HSE06 gives a Si vacancy near the interface of Al2O3 on Si(001) (0.2 Å into the Si from interface 1, the upper (001) face of Si against Al2O3, at a site bonded to 2 O + 2 Si) (remark: one site in one model; this method missed its lab check) an isotropic 29Si hyperfine parameter at the most spin-polarized atom in charge state -1 of -471.9 MHz.
HSE06 predicts that an O vacancy near the interface of amorphous SiO2 on β-Ga2O3(010) (1.5 Å into the amorphous SiO2 from interface 1, at a site bonded to 2 Si) (remark: one site in one model; this method missed its lab check) has an isotropic 29Si hyperfine parameter at the most spin-polarized atom in charge state +1 of -1066.3 MHz.
HSE06 predicts that V_O near the SiO₂/Si₀.₇₅Ge₀.₂₅(110) interface, Si₀.₇₅Ge₀.₂₅ strained to Si (5.1 Å from interface 1 in a-SiO₂, coordinated by 2 Si) (remark: one site in one model; the carrier is trapped on other atoms nearby; its rebonding leaves an atom further out short of a bond; the defect moves or rebonds away from this site; this method missed its lab check) has an isotropic 29Si hyperfine parameter at the most spin-polarized atom in charge state +1 of -214.6 MHz.
HSE06 predicts that a Si vacancy near the interface of HfSiO4 on Si(001) (4.6 Å into the Si from interface 1, the upper (001) face of Si against HfSiO4, at a site bonded to 4 Si) (remark: one site in one model; this method missed its lab check) has an isotropic 29Si hyperfine parameter at the most spin-polarized atom in charge state -1 of -328.9 MHz.
HSE06 gives the C interstitial near the SiO₂/Si(001) interface (model 2) (Δz = 1.3 Å into Si from interface 1, 3 Si bonded in the +1 state, 3 Si in the -2 state) (remark: one site in one model; this method missed its lab check) an isotropic 29Si hyperfine parameter at the most spin-polarized atom in charge state -1 of -227.2 MHz.
HSE06 gives Si on Hf's site near the interface of Hf0.5Zr0.5O2/SiO2 on Si(001) (0.8 Å into the amorphous SiO2 from interface 2, the first interface of SiO2 with Hf0.5Zr0.5O2, at a site bonded to 5 O) (remark: one site in one model; this method missed its lab check) an isotropic 29Si hyperfine parameter at the most spin-polarized atom in charge state -1 of -1539.4 MHz.
HSE06 predicts that V_O + H near the interface of o-Hf₀.₅Zr₀.₅O₂(100) on amorphous SiO₂ (a-SiO₂ side of interface 1, d = 5.7 Å) (remark: one site in one model; this method missed its lab check) has an isotropic 29Si hyperfine parameter at the most spin-polarized atom in charge state 0 of -1205.9 MHz.